Computed values

1. AlBa$_{2}$NdO$_{5}$ (P2$_{1}$, no. 4): derived from HSE06, and from the Bethe-Salpeter equation (on r2SCAN's bands, from G0W0's gap), with any spin-orbit correction excitation energy of the lowest optically active exciton, including any spin-orbit correction 5.44 eV
2. AlEr$_{2}$Fe$_{3}$ (R$\bar{3}$m, no. 166): GGA-PBEsol highest spin polarisation of the phonon-limited conductivity along any direction 0.00 %, unsigned mean current spin polarisation with phonon scattering alone 0.00 %, phonon contribution to the resistivity at T = 300 K along the best-conducting axis 52.17 μΩ-cm
3. tetragonal strontium bismuth niobium oxide: r²SCAN net magnetic moment μ 0.00 μB per atom
4. MgZn3O4 (Cm): Boltzmann equation in r2SCAN fraction of the phonon thermal conductivity carried by interband tunneling at 300 K (r2SCAN BTE) 1.00 %, maximum-to-minimum directional phonon thermal conductivity ratio at 300 K from the r²SCAN functional 1.22, lowest directional κ$_{L}$ at 300 K (r2SCAN) 26.29 W/(m·K), r2SCAN average phonon linewidth-to-frequency ratio at 300 K 0.9 %, average lattice thermal conductivity at 300 K from the Boltzmann transport equation with r2SCAN 28.29 W/(m·K)